First-principles data

MgSc2C (space group R-3m, no. 166), in the unit cell of MgSc2O
functional: r²SCAN
resistivity at 300 K: 27.4 μΩ cm

NbMo (space group Imma)
functional: GGA-PBEsol
resistivity at 300 K: 5.3 μΩ cm

Ti4N2PSe (space group P-6m2, no. 187)
functional: GGA-PBEsol
resistivity at 300 K: 19.4 μΩ cm

InAuNiSn (space group P3m1, no. 156), (11-20)-plane biaxial strain: +0.75%
functional: r²SCAN
resistivity at 300 K: 9.3 μΩ cm